a-SiO2 (4.1 OH/nm²), O atom (in a molecule with no bond to the surface; bonded to H and C; accepting an H bond from O, donating an H bond to O) of intact adsorbed BuOH, coverage 0.69 per nm² by r2SCAN on r2SCAN+rVV10 geometries (remark: one small patch, and a learned potential made the glass; the surface is metastable, as it has a lower form) -> ground-state Bader charge of O -1.21 e, QTAIM charge of O in the presence of the core hole, including the hole's charge -0.92 e, ΔN_Bader of the adsorbate (core-hole state minus ground state, overestimates charge transfer) 0.12